Computed values

When interstitial F at the coincidence interface of tetragonal MoSi2(110) with Ru(0001) (one solute atom per 1.24 nm², matched at 7:19 surface cells, rotated by 4.2°, Ru strained by 1.6% and 1.3%) is calculated with RPBE (remark: not checked against measurements; an idealized interface, with no sites tried inside the Ru), the segregation energy for the energetically preferred site, interstitial solute in bulk MoSi₂ as reference (negative = stable segregation) is -2.12 eV.